Compound; Method; Remark; Reaction threshold energy from thermochemistry at 0 K [eV]
gas-phase ion-pair formation e⁻ + SiCl2(NEtMe) → SiCl2⁻ + NEtMe⁺ (rearranged) + e⁻; B2GP-PLYP-D3(BJ)//ωB97X-D3(BJ); not checked against measurements; 6.32
the gas-phase ion-pair formation e⁻ + IrF(CO)2 → IrF(CO)⁻ + CO⁺ + e⁻; ωB97M-V//ωB97X-D3(BJ); not checked against measurements; 13.52
the gas-phase dissociative electron attachment e⁻ + MoCl4(OH) → MoCl4 + OH⁻; r2SCAN-D4//ωB97X-D3(BJ); not checked against measurements; 1.04
electron-impact dissociative attachment of GaBrI gas forming GaBr and I⁻; PBE0-D3(BJ)//ωB97X-D3(BJ); not checked against measurements; -1.88